Computed values

BaBiZnF7 [P21/c] by DFT (r2SCAN) → mean Bader basin volume V_Bader of Ba 24.2 Å3, mean Bader basin volume V_Bader of Bi 16.4 Å3, mean Bader basin volume V_Bader of Zn 8.7 Å3, mean Bader basin volume V_Bader of F 14.1 Å3
Ta₂VPtN [P4/mmm] by DFT (r2SCAN) → mean Bader basin volume V_Bader of Ta 13.4 Å3, mean Bader basin volume V_Bader of V 10.3 Å3, mean Bader basin volume V_Bader of Pt 23.7 Å3, mean Bader basin volume V_Bader of N 9.4 Å3
Sn3SbSe6 [P21/m] by r2SCAN+rVV10 → mean Bader basin volume V_Bader of Sn 21.0 Å3, mean Bader basin volume V_Bader of Sb 21.8 Å3, mean Bader basin volume V_Bader of Se 31.0 Å3
ZrCrB₄ [Cmmm] by DFT (r2SCAN) → mean Bader basin volume V_Bader of Zr 11.7 Å3, mean Bader basin volume V_Bader of Cr 8.8 Å3, mean Bader basin volume V_Bader of B 8.4 Å3
TiNb₁₄In [P4/mmm] by DFT (r2SCAN) → mean Bader basin volume V_Bader of Ti 12.0 Å3, mean Bader basin volume V_Bader of Nb 18.4 Å3, mean Bader basin volume V_Bader of In 21.7 Å3
Zr₃Fe₂Ir [P4/mmm] by DFT (r2SCAN) → mean Bader basin volume V_Bader of Zr 14.0 Å3, mean Bader basin volume V_Bader of Fe 18.2 Å3, mean Bader basin volume V_Bader of Ir 23.2 Å3
ordered YIr₂Ge₀.₅Si₁.₅ [P-4m2] by DFT (r2SCAN) → mean Bader basin volume V_Bader of Y 14.4 Å3, mean Bader basin volume V_Bader of Ir 23.4 Å3, mean Bader basin volume V_Bader of Ge 13.8 Å3, mean Bader basin volume V_Bader of Si 10.7 Å3
CsCdMoF₆ [Imma] by r2SCAN+U → mean Bader basin volume V_Bader of Cs 42.1 Å3, mean Bader basin volume V_Bader of Cd 14.4 Å3, mean Bader basin volume V_Bader of Mo 13.0 Å3, mean Bader basin volume V_Bader of F 16.5 Å3
LiTlZrBr₆ [P-31c] by r2SCAN+rVV10 → mean Bader basin volume V_Bader of Li 3.8 Å3, mean Bader basin volume V_Bader of Tl 32.2 Å3, mean Bader basin volume V_Bader of Zr 12.8 Å3, mean Bader basin volume V_Bader of Br 39.2 Å3
Co₂CuSi₂ [P4/mbm] by DFT (r2SCAN) → mean Bader basin volume V_Bader of Co 11.4 Å3, mean Bader basin volume V_Bader of Cu 11.4 Å3, mean Bader basin volume V_Bader of Si 10.5 Å3
Ba2PdH2S10O34 [P-1] by DFT (r2SCAN) → mean Bader basin volume V_Bader of Ba 24.0 Å3, mean Bader basin volume V_Bader of Pd 18.5 Å3, mean Bader basin volume V_Bader of H 1.2 Å3, mean Bader basin volume V_Bader of S 3.9 Å3, mean Bader basin volume V_Bader of O 16.4 Å3
Rb₂HgHfI₆ [R-3] by r2SCAN+rVV10 → mean Bader basin volume V_Bader of Rb 32.2 Å3, mean Bader basin volume V_Bader of Hg 39.8 Å3, mean Bader basin volume V_Bader of Hf 14.1 Å3, mean Bader basin volume V_Bader of I 50.0 Å3
BaCu₂GaSn [P4/nmm] by DFT (r2SCAN) → mean Bader basin volume V_Bader of Ba 25.7 Å3, mean Bader basin volume V_Bader of Cu 18.5 Å3, mean Bader basin volume V_Bader of Ga 20.9 Å3, mean Bader basin volume V_Bader of Sn 26.3 Å3
Ba₂LaNpS₆ [P2₁/c] by r2SCAN+rVV10 → mean Bader basin volume V_Bader of Ba 27.6 Å3, mean Bader basin volume V_Bader of La 20.8 Å3, mean Bader basin volume V_Bader of Np 17.9 Å3, mean Bader basin volume V_Bader of S 32.0 Å3
V₃FeRu₄ [R-3m] by DFT (r2SCAN) → mean Bader basin volume V_Bader of V 9.1 Å3, mean Bader basin volume V_Bader of Fe 10.6 Å3, mean Bader basin volume V_Bader of Ru 17.1 Å3
Ba₅Pd₃ [C2/m] by DFT (r2SCAN) → mean Bader basin volume V_Bader of Ba 33.9 Å3, mean Bader basin volume V_Bader of Pd 41.7 Å3
Ba₂Ti₅O₉ [Pmm2] by r2SCAN+U → mean Bader basin volume V_Bader of Ba 20.8 Å3, mean Bader basin volume V_Bader of Ti 9.3 Å3, mean Bader basin volume V_Bader of O 12.3 Å3
BaYMg6 [P-6m2] by DFT (r2SCAN) → mean Bader basin volume V_Bader of Ba 31.0 Å3, mean Bader basin volume V_Bader of Y 24.7 Å3, mean Bader basin volume V_Bader of Mg 28.4 Å3
BaMg2Sb2 [P-3m1] by r2SCAN+rVV10 → mean Bader basin volume V_Bader of Ba 29.4 Å3, mean Bader basin volume V_Bader of Mg 8.0 Å3, mean Bader basin volume V_Bader of Sb 57.7 Å3
LaMn₂Si₂ [I4/mmm] by DFT (r2SCAN) → mean Bader basin volume V_Bader of La 21.3 Å3, mean Bader basin volume V_Bader of Mn 14.2 Å3, mean Bader basin volume V_Bader of Si 21.4 Å3
Rb₂SnAs₂ [Ibam] by r2SCAN+rVV10 → mean Bader basin volume V_Bader of Rb 31.9 Å3, mean Bader basin volume V_Bader of Sn 23.1 Å3, mean Bader basin volume V_Bader of As 46.3 Å3
Y₃PdSn₂ [Pnma] by DFT (r2SCAN) → mean Bader basin volume V_Bader of Y 18.4 Å3, mean Bader basin volume V_Bader of Pd 26.1 Å3, mean Bader basin volume V_Bader of Sn 38.6 Å3
Sr₂Mg₂Bi₃ [C2/m] by r2SCAN+rVV10 → mean Bader basin volume V_Bader of Sr 21.6 Å3, mean Bader basin volume V_Bader of Mg 8.5 Å3, mean Bader basin volume V_Bader of Bi 56.4 Å3
La₃Ni₇Ga₄ [C2/m] by DFT (r2SCAN) → mean Bader basin volume V_Bader of La 20.4 Å3, mean Bader basin volume V_Bader of Ni 15.1 Å3, mean Bader basin volume V_Bader of Ga 16.7 Å3